{"compound": "BeNOSc", "space_group": "#29", "method": "Slack's formula on r²SCAN's elastic constants", "lattice thermal conductivity at 300 K by Slack's formula [W/(m K)]": 25.1}
{"compound": "AlC3NSi3", "space_group": "#156", "method": "Slack's formula on r²SCAN's elastic constants", "lattice thermal conductivity at 300 K by Slack's formula [W/(m K)]": 109.4}
{"compound": "CuAl2PN4", "space_group": "I-42m", "method": "Slack's formula on r²SCAN's elastic constants", "lattice thermal conductivity at 300 K by Slack's formula [W/(m K)]": 29.7}
{"compound": "Mg2BeSi3N6", "space_group": "P1", "method": "Slack's formula on r²SCAN's elastic constants", "lattice thermal conductivity at 300 K by Slack's formula [W/(m K)]": 39.5}